Calculated properties

- CdI2-type SnSe$_{2}$, nanosheet, layer count 2: r2SCAN+D3(BJ) EA 5.28 eV [experiment: SnSe2 (P-3m1): electron affinity = 5.18 eV (n-type)]
- InGaPSb (R3m), (11-20) surface, 8.6 Å film: DFT (PBE) EA 3.95 eV